Calculated properties

scandium zirconium nitride Sc5Zr3N8 in R-3m by r2SCAN meta-GGA => electrical resistivity due to phonon scattering at 300 K in the direction of highest conductivity (r²SCAN plus any spin-orbit coupling correction) 11.73 uOhm cm
Ag2Cd in C2/c, spin-orbit: if heavy by r2SCAN meta-GGA => electrical resistivity due to phonon scattering at 300 K in the direction of highest conductivity (r²SCAN plus any spin-orbit coupling correction) 3.61 uOhm cm, ratio of worst-direction to best-direction resistivity in r2SCAN, after any SOC correction 1.28, ρph(77 K) from Ziman's formula (r2SCAN, with any SOC correction) 0.88 uOhm cm, d ln ρe-ph/dT at T = 300 K (r2SCAN, SOC-corrected where applicable) 0.343 % per K, Drude relaxation time at 300 K 17.2 fs, unscreened plasma frequency ωp from the r²SCAN functional 8.25 eV
calcium gallium nitride CaGaN in P4/nmm by r2SCAN meta-GGA => electrical resistivity due to phonon scattering at 300 K in the direction of highest conductivity (r²SCAN plus any spin-orbit coupling correction) 9.93 uOhm cm
zirconium silicide Zr2Si in I4/mcm by r2SCAN meta-GGA => electrical resistivity due to phonon scattering at 300 K in the direction of highest conductivity (r²SCAN plus any spin-orbit coupling correction) 12.08 uOhm cm